compound; space group; theory; remark; result
cubic Ni₇V; Fm-3m, cubic; DFT-r2SCAN; -; "closest Ni–Ni contact distance 2.47 angstrom; V–Ni nearest-neighbor distance 2.47 angstrom"
Ti5Zn; Cmmm; DFT-r2SCAN; -; "3d-projected electron count per Ti site in the occupied bands 3.0; mean energy of the filled titanium 3d states measured from the Fermi level -1.27 eV; 3d-projected electron count per Zn site in the occupied bands 9.9; mean energy of the filled zinc 3d states measured from the Fermi level -7.02 eV"
rhombohedral Ga₂TlRbCl₈; R-3, rhombohedral; r2SCAN+rVV10; -; electron effective mass 0.90 m0
orthorhombic Ru₂ScY₂; Immm, orthorhombic; DFT-r2SCAN; metallic, and in good metals electrons carry most of the heat; "bulk-to-shear modulus ratio 3.11; P-wave velocity VP 4.57 km/s; transverse wave speed cT 2.17 km/s; Debye sound velocity vD 2.44 km/s; Debye temperature 262 K; glass limit of κ_lat 0.64 W/(m·K)"